Formula, Space group, System, Method, Result
PbHfGeO5, P-1, temperature: 300, DFT-r2SCAN, "lattice thermal conductivity along the most conductive direction at room temperature (r2SCAN) 2.33 W m⁻¹ K⁻¹; isotope-pure κ_ph at room temperature, averaged over directions (BTE, r2SCAN) 1.97 W m⁻¹ K⁻¹; four-phonon scattering rate of heat-carrying phonons normalized to their total rate at room temperature (Boltzmann equation, r2SCAN functional) 12.9 %; κ-weighted median phonon MFP (r2SCAN, BTE, 300 K) 3.9 nm; κ_ph,a (300 K, r2SCAN BTE) 1.89 W m⁻¹ K⁻¹; b-axis κ_l at room temperature obtained by solving the BTE with the r²SCAN functional 1.88 W m⁻¹ K⁻¹"
WMgCaBaN4, I-4, -, DFT-r2SCAN, lattice thermal conductivity along the most conductive direction at room temperature (r2SCAN) 5.22 W m⁻¹ K⁻¹
WTaTlO6, Ima2, temperature: 300, DFT-r2SCAN, "lattice thermal conductivity along the most conductive direction at room temperature (r2SCAN) 1.85 W m⁻¹ K⁻¹; isotope-pure κ_ph at room temperature, averaged over directions (BTE, r2SCAN) 1.64 W m⁻¹ K⁻¹; four-phonon scattering rate of heat-carrying phonons normalized to their total rate at room temperature (Boltzmann equation, r2SCAN functional) 12.2 %; κ-weighted median phonon MFP (r2SCAN, BTE, 300 K) 3.0 nm; κ_ph,a (300 K, r2SCAN BTE) 1.85 W m⁻¹ K⁻¹; b-axis κ_l at room temperature obtained by solving the BTE with the r²SCAN functional 1.57 W m⁻¹ K⁻¹"
Mg11Ba2Tl2Sb2F34, P-1, -, DFT-r2SCAN, lattice thermal conductivity along the most conductive direction at room temperature (r2SCAN) 1.32 W m⁻¹ K⁻¹
Y2Mo3O12, C2/c, temperature: 300, DFT-r2SCAN, "lattice thermal conductivity along the most conductive direction at room temperature (r2SCAN) 1.52 W m⁻¹ K⁻¹; isotope-pure κ_ph at room temperature, averaged over directions (BTE, r2SCAN) 1.45 W m⁻¹ K⁻¹; four-phonon scattering rate of heat-carrying phonons normalized to their total rate at room temperature (Boltzmann equation, r2SCAN functional) 14.0 %; κ-weighted median phonon MFP (r2SCAN, BTE, 300 K) 5.7 nm; κ_ph,a (300 K, r2SCAN BTE) 1.47 W m⁻¹ K⁻¹; b-axis κ_l at room temperature obtained by solving the BTE with the r²SCAN functional 1.52 W m⁻¹ K⁻¹"
Al2Au2SrBa2O5, I212121, temperature: 300, DFT-r2SCAN, "lattice thermal conductivity along the most conductive direction at room temperature (r2SCAN) 0.86 W m⁻¹ K⁻¹; isotope-pure κ_ph at room temperature, averaged over directions (BTE, r2SCAN) 0.82 W m⁻¹ K⁻¹; four-phonon scattering rate of heat-carrying phonons normalized to their total rate at room temperature (Boltzmann equation, r2SCAN functional) 14.0 %; κ-weighted median phonon MFP (r2SCAN, BTE, 300 K) 2.3 nm; κ_ph,a (300 K, r2SCAN BTE) 0.84 W m⁻¹ K⁻¹; b-axis κ_l at room temperature obtained by solving the BTE with the r²SCAN functional 0.86 W m⁻¹ K⁻¹"
TlBa2Sr2V3O12, I41/acd, temperature: 300, DFT-r2SCAN, "lattice thermal conductivity along the most conductive direction at room temperature (r2SCAN) 0.95 W m⁻¹ K⁻¹; isotope-pure κ_ph at room temperature, averaged over directions (BTE, r2SCAN) 0.94 W m⁻¹ K⁻¹; four-phonon scattering rate of heat-carrying phonons normalized to their total rate at room temperature (Boltzmann equation, r2SCAN functional) 10.8 %; κ-weighted median phonon MFP (r2SCAN, BTE, 300 K) 3.5 nm; κ_ph,a (300 K, r2SCAN BTE) 0.95 W m⁻¹ K⁻¹; b-axis κ_l at room temperature obtained by solving the BTE with the r²SCAN functional 0.95 W m⁻¹ K⁻¹"
LaTa2O5N, P21, -, DFT-r2SCAN, lattice thermal conductivity along the most conductive direction at room temperature (r2SCAN) 7.58 W m⁻¹ K⁻¹